Calculated properties

formula; space group; system; functional; remark; result
4H-SiC; P6₃mc; vanadium incorporated on the Si sublattice, quasi-cubic Si site, spin moment 1 μB in charge state 0 and 2 μB in charge state -1; HSE06 + one-dimensional multiphonon theory; "other routes probably dominate; such values missed their lab check badly, and real capture can be far faster"; "direct NMP electron capture cross section, 300 K, charge state 0 5.7e-20 cm²; direct NMP electron capture cross section, 150 K, charge state 0 6.8e-20 cm²; direct NMP electron capture cross section, 450 K, charge state 0 6.9e-20 cm²; electron trapping coefficient at 300 K via direct multiphonon emission, trap charge state 0 prior to capture 1.1e-12 cm³/s; activation energy of the electron capture cross-section near 300 K, charge state 0 0.00 eV"
an isolated pair of neutral F and Tl atoms; -; lowest electronic state found, relative to the separate atoms; scalar-relativistic MP2; not checked against measurements; "interatomic potential energy U(r) at r = 0.25 Å 7063.1 eV; interatomic potential energy U(r) at r = 0.3 Å 4545.0 eV; interatomic potential energy U(r) at r = 0.35 Å 3062.8 eV; interatomic potential energy U(r) at r = 0.4 Å 2148.0 eV; interatomic potential energy U(r) at r = 0.45 Å 1547.6 eV; interatomic potential energy U(r) at r = 0.5 Å 1133.3 eV"
Si-Ge bond oxidation in an aqueous medium with ClO⁻ as the oxidant (SiGe represented by a SiH₂(GeH₃)-GeH₃ cluster); -; reactants plus 3 explicit H2O, etchant conc. 1 M, multistep oxidative route; r²SCAN-D4/SMD//B3LYP-D4; this method missed its lab check; "Gibbs free energy of association of the separated reactants into the reactant complex at 25 °C 31.0 kJ mol⁻¹; ΔG of TS1 for Si-O bond formation at 25 °C with respect to the separate reactants 45.8 kJ mol⁻¹; free energy of the adduct intermediate relative to the isolated reactants at 25 °C 33.5 kJ mol⁻¹; Gibbs energy of the second transition state relative to the separated reactants (Ge-O forms, Si-Ge breaks and O-Cl breaks, 25 °C) 27.3 kJ/mol; relative Gibbs energy of the post-reaction complex (25 °C, separated reactants as zero) -362.4 kJ mol⁻¹"
P21/c monoclinic phase of Hf₀.₅Zr₀.₅O₂ with Fe dopants at 18.8% of cation sites and charge-neutralizing O vacancies at 4.69% of sites; -; zero stress, one Hf₁₃Zr₁₃Fe₆O₆₁ special quasirandom structure (SQS); r2SCAN; "not checked against measurements; an electronic state is unsure"; average high-frequency dielectric constant ε_∞ 4.91